formula  system  method  remark  result
wurtzite AlN alloyed with Sc at 27.1% of the cation sites  unstressed, one Al35Sc13N48 SQS, uniform polarity inversion across the flat-layer hexagonal state  DFT (PBEsol)  not checked against measurements  switching barrier 76.3 meV per formula unit; energy of the reversed state relative to the start, with the dopants left in place 2.6 meV per formula unit
gas-phase dissociative electron attachment e⁻ + Ni(CO)2(CNMe) → Ni(CO)2⁻ + CNMe  CNMe: methyl isocyanide  B2GP-PLYP-D3(BJ)//ωB97X-D3(BJ)  not checked against measurements; the double hybrid and the other functionals disagree; spin-contaminated  thermochemical threshold energy at 0 K 3.23 eV
gaseous InMe2(NSi2H6)⁻  doublet, anion of: (disilylamido)dimethylindium  ωB97X-D3(BJ)  -  In-C distance (center to ligand) 2.213 Å; In-N distance 2.206 Å; C-In-C angle 113 degrees; C-In-N angle 102 degrees
hydroxylated wurtzite ZnO(0001), with 5.6 bridging OH per nm²  reaction O-H* + ZnMe2 → O-ZnMe* + CH4 (first ligand exchange), 1.08 nm² cell  rev-vdW-DF2//r2SCAN+rVV10  r2SCAN+rVV10 missed its lab check on barriers; a higher saddle may lie on the way; the polar slab has an unscreened field; the saddle covers only a later part of the step  activation barrier (from the start of the path) 0.47 eV; transition-state energy (relative to the separated reactants) -0.43 eV; reverse barrier (from the adsorbed products) 0.93 eV